First-principles data

Calculations on the reaction Ru(dmbd)(CO)3* → Ru(CH3C(CH2)C(CH2)CH2)(CO)3* + H* on Ru/Si-terminated CsCl-type RuSi(110) (dmbd: 2,3-dimethylbutadiene) with optB88-vdW//rev-vdW-DF2 (remark: this method puts whole depositions too far uphill) yield an energy of reaction with all species adsorbed separately of -0.90 eV.